DFT results

Within RPBE, the (11-20) surface plane of wurtzite BP in P63mc, No. 186 (4.7 Å film) (remark: doubtful: it includes the strain energy of another functional's geometry) is found to have a specific surface energy of 1.6 J m-2.

Sn substituting for Ta (site 2 of 2) in Ta2Nb4C3 in Cm (1 in 6) was studied in DFT (LDA), where its unit-cell parameter a equals 11.22 Å, its lattice constant b equals 3.093 Å, its cell length c equals 7.281 Å, its average distance from the dopant site to its 3 nearest neighbors equals 2.414 Å and its relative change in volume per atom equals 0.827 %.

The (110) surface plane of orthorhombic tridymite (SiO2) in C2221, No. 20 (4.4 Å film) was studied in DFT-PBE, where its specific surface energy equals 0.5 J m-2. In the lab, SiO2 (amorphous) shows a mean surface energy of 0.27 J/m² (surface enthalpy).

Within LAK, a nanosheet of Sn2Ge2SeS7 (remark: doubtful) is found to have a conduction band minimum below the vacuum level of 5.4 eV.

The (110) surface plane of chalcopyrite ZnSnP2 (8.0 Å film) was studied in DFT-PBEsol, where its mean nearest-neighbour distance equals 2.376 Å, its geometric slab thickness excluding atomic radii equals 6.454 Å and its shortest interatomic distance d_min equals 2.310 Å.

Within DFT-PBEsol, monoclinic Ti4MoN5 in C2/m, No. 12 is found to have a volume per atom of 9 A^3/atom.

The (0001) surface plane of hexagonal ReRu3 in P63/mmc, No. 194 (4.3 Å film) was studied in DFT-PBEsol, where its workfunction equals 5.1 eV.

The (110) surface plane of fcc Cu (5.0 Å film) was studied in DFT-PBEsol (remark: doubtful), where its electronic density of states near the Fermi level (within about 0.2 eV) equals 0.360 states/eV per atom.